Compound, System, Method, Remark, Nuclear quadrupole coupling constant C_Q of ⁶⁷Zn [MHz], η (EFG)
reduced-density amorphous InGaZnO4 (ρ = 5.53 g cm⁻³), "Zn atom (bonded to 4 O; to 5 O without the defect; 2.38 Å from the defect) at an O vacancy holding one H (charge -1; as H on metal; the missing O was bonded to 1 In, 1 Ga and 2 Zn; nearest metals Zn at 1.9 Å, Ga at 1.9 Å, In at 2.3 Å, Zn at 2.4 Å and Ga at 3.5 Å)", r2SCAN, "such values missed their lab check; a learned potential made the glass; it may ionize in a larger cell; metals trap two of the electrons, and in HSE06 such forms are almost never as stable as charge +1", -15.4, 0.69